Zr2Mo2C3 in R3m, neutral Zr interstitial, 28-atom cell, from the pure elements; HSE (remark: doubtful: it includes the strain energy of another functional's geometry); formation enthalpy: 3.40 eV
BaRh2In in P63/mmc, (10-10)-oriented surface, 8.0 Å film; r2SCAN+D3(BJ)-ATM; surface formation energy: 1.41 J/m²